First-principles data

According to PW91, a neutral P-on-Zn antisite defect (PZn) in half-Heusler LiZnP (periodic cell with 24 atoms) (remark: doubtful) has a total spin magnetic moment of the cell of 0.332 μ_B and a max. atomic spin moment m_s of 0.050 μ_B.
At the SevenNet-l3i5 (machine-learned potential) level, TiMoN2 [P-3m1] shows a B_0 of 268 GPa.
According to HSE06@PBE, the (010) surface of Ga3AlN4 [Cm] (6.3 Å film) has an EA of 3.5 eV.
According to r2SCAN, tetragonal Li₄Na₂HgPb [P4/mmm] has a cell volume per atom of 21 Å3/atom.
At the PBEsol+D3(BJ) level, a free-standing 2D crystal of Bi₆Te₅SSe₃ shows a formation energy from the elements of -0.2 eV/atom.
At the PBE level, a neutral P vacancy (next to 4 Al) in In3Al3P2Sb4 [P3m1] (36-atom cell, from the pure elements) (remark: doubtful) shows a defect formation enthalpy ΔH_f of 2.8 eV.
At the PBEsol level, a free-standing 2D crystal of AlGa₅Se₃S₃ (remark: doubtful) shows an EA of 3.7 eV.
At the PBE+D3(BJ) level, a free-standing 2D crystal of trigonal MgAl₂H₈ [P3̄m1] (3L) shows an EA of 3.2 eV.
According to PBE, Ba3CdInSb4 [Cm] has a cell volume per atom of 37 Å3/atom.
At the PBE+D3(BJ) level, orthorhombic Zr₂TiSnN₄Cl₄ [Fmm2] shows an a of 6.982 Å, a length of lattice vector b of 8.099 Å, a unit cell dimension c of 16.11 Å, a volumetric mass density of 3.987 g/cm3, a mean nearest-neighbor separation of 2.201 Å and a mean interlayer d-spacing of 8.055 Å.
At the PET-OMat-S (machine-learned potential) level, a neutral Na-on-In antisite defect (NaIn) in rhombohedral NaInSe₂ [R3̄m] (28-atom host supercell, chemical potentials taken from the elemental phases) shows a defect formation enthalpy ΔH_f of 1.0 eV.
At the TPSS level, the (11-20) surface of Ga2AlAs2Sb [P3m1] (10.3 Å film) shows an ionization potential (IP) of 4.9 eV.
At the PBEsol level, orthorhombic Cs₂Pd₃S₄ [Fmmm] shows a B_0 of 23 GPa.
At the PBE level, rhombohedral Zr₂CN (101̄0) [R3̄m] (film 4.7 angstroms in thickness) (remark: doubtful: it includes the strain energy of another functional's geometry) shows a surface formation energy of 3.1 J m⁻².
At the GLLB-SC level, CdZn5S4TeSe [Cm] shows a direction-averaged hole mass m_h (harmonic mean) of 0.509 m_e.
At the LDA level, the (0001) surface of α-quartz BeF2 [P3121] (8.7 Å film) shows an EA of 3.0 eV.